First-principles data

Compound  Symmetry  System  Theory  Remark  Result
Nb3GaN  Cmcm  temperature: 300, mass of: N, mass: 70.0  Boltzmann equation in r2SCAN, with N's mass set to 70  without scattering by electrons; metallic, and in good metals electrons carry most of the heat; the lattice part leaves out scattering by electrons, so may be too high  mean lattice thermal conductivity at 300 K by the Boltzmann equation in r2SCAN, with one element's mass changed 13.07 W/(m K); lattice thermal conductivity in its best direction at 300 K by the Boltzmann equation in r2SCAN, with one element's mass changed 15.88 W/(m K); lattice thermal conductivity in its worst direction at 300 K by the Boltzmann equation in r2SCAN, with one element's mass changed 9.73 W/(m K); ratio of the best direction's lattice thermal conductivity to the worst's at 300 K by the Boltzmann equation in r2SCAN, with one element's mass changed 1.63; mean lattice thermal conductivity with one isotope of each element at 300 K by the Boltzmann equation in r2SCAN, with one element's mass changed 13.14 W/(m K); lattice thermal conductivity along a at 300 K by the Boltzmann equation in r2SCAN, with one element's mass changed 15.88 W/(m K)
Ruddlesden-Popper ZrBa2O4  -  wavelength: 193, thickness: 2000, diameter: 50, bias: 3, gap: HSE06, bands: semilocal, electron mobility: 16  HSE06, with r2SCAN's spin-orbit correction  with an input set by hand  calculated band gap in the photodiode 4.60 eV
Al6Ti7  R-3m  -  r²SCAN  -  density 3.86 g/cm³; energy above competing phases 69 meV/atom; cohesive energy 4.53 eV/atom; states at Fermi level 0.59 per eV per atom
HfCu4Te4  I-42m  -  r2SCAN+rVV10  -  volume 24 Å³/atom